Crystal  Space group  Theory  Energy of mixing from TiPd7 and NbPd7 in the I4/mmm structure [meV/atom]
TiNbPd14  Cmmm  HSE06  -5.351